Compound	Space group	Case	experiment	Functional	Remark	Work function [eV]
rock salt hafnium(III) nitride	Fm3̄m, no. 225	(001) surface, 4.5-Å-thick slab	HfN (Fm-3m): work function = 3.7 eV	PBEsol	-	2.88
V3B2	P4/mbm	(100) surface, 11.4 Å film	-	LDA	-	4.39
Ca4AsSbO	I4mm	(100) surface, 11.4 Å film	-	PBE	-	3.07
CoAg	P6̄m2, no. 187	(112̄0) surface, 8.1-Å-thick slab	-	PBE	-	4.19
RuIrSi₂	-	slab model of the (110) surface, around 15 angstroms thick, outermost ruthenium swapped out for nickel	-	PBEsol	-	4.94
NiBi₂	C2/m, no. 12	(001) surface, 21.8-Å-thick slab	-	PBEsol	-	4.09
Mg2PtSi	-	(10-10) film, about 7 Å thick (on the ordered crystal's own axes), with Cd for the outermost Mg	-	PBEsol	-	4.26
RuIr	P4/mmm, no. 123	(110) surface, 5.7-Å-thick slab	-	LDA	-	5.48
TaTiSi₂	-	slab model of the (010) surface, thickness t ≈ 10 Å (ordered-cell indices)	-	LDA	-	4.42
MgAg3	-	(100) film, about 8 Å thick, with Cd for the outermost Mg	-	LDA	-	4.64
NbWS4	Pm	sheet, 2 layers	-	PBEsol	-	6.05
fcc elemental ruthenium	-	(111) surface, 6.6-Å-thick slab	Ru (P63/mmc): work function = 4.52 eV (mean of literature values, surface cleanliness less certain)	LDA	-	5.41
Cu2ZrP2	P-3m1	(0001) surface, 12.2 Å film	-	revPBE	-	4.54
alpha-hafnium metal	-	(101̄0) surface, 21.9-Å-thick slab	Hf (P63/mmc): work function = 3.53 eV (thermionic)	r2SCAN	-	3.90
Mo₃CrN₄	P6̄m2, no. 187	(112̄0) surface, 4.2-Å-thick slab	-	PBE	doubtful	4.09
B27 titanium monosilicide	-	(100) surface, 9.7-Å-thick slab	-	WC	-	2.69
rock salt zirconium(III) nitride	-	(001) surface, 4.6-Å-thick slab	ZrN (Fm-3m): work function = 3.9 eV	LDA	-	2.28
body-centered cubic wolfram	-	(111) surface, 6.4-Å-thick slab	work function = 4.6 eV ((111) face, clean substrate before CO adsorption)	PBE	-	4.09
C (carbon)	-	B(C) in a sheet, 3.12% B doping	-	PBE	doubtful	4.96
Al₂Cu	P3̄m1, no. 164	(112̄0) surface, 7.1-Å-thick slab	-	r2SCAN	-	4.32
3R-NbS2	R3m	sheet, 2 layers	-	LDA	doubtful: the result may have an error that comes from the set-up or the analysis	6.36
Si₂CGe	I4̄2d, no. 122	(110) surface, 7.0-Å-thick slab	-	rev-vdW-DF2	-	4.81
orthorhombic manganese monophosphide	-	(100) surface, 7.8-Å-thick slab	-	PBE	-	4.86
Ag₃Sb	Pmmn, no. 59	(100) surface, 9.6-Å-thick slab	-	PBE+D3(BJ)	-	4.29
NiAs-type PtSb	-	(101̄0) surface, 7.3-Å-thick slab	-	PBE	-	4.58
ordered PtSi₀.₅Ge₀.₅	Pmc2₁, no. 26	(010) surface, 18.3-Å-thick slab	-	PBE	-	4.59
CsCl-type ruthenium monoaluminide	-	(110) surface, 12.6-Å-thick slab	-	LDA	-	5.00
MoPt₂	-	slab model of the (001) surface, around 12 angstroms thick, outermost platinum swapped out for nickel	-	PBE	-	4.54
ZrTiGe2Si2	C2	(100) surface, 4.4 Å film	-	PBEsol	-	4.16
B20 cobalt monosilicide	-	(001) surface, 4.4-Å-thick slab	CoSi (P213): work function = 4.87 eV (polycrystal)	PBEsol	-	4.70
MgO (magnesium monoxide)	-	slab model of the (110) surface, around 8 angstroms thick, outermost magnesium swapped out for nickel	-	PBE	-	5.03
Fe₃Sn	P6₃/mmc, no. 194	(0001) surface, 6.4-Å-thick slab	-	WC	-	4.45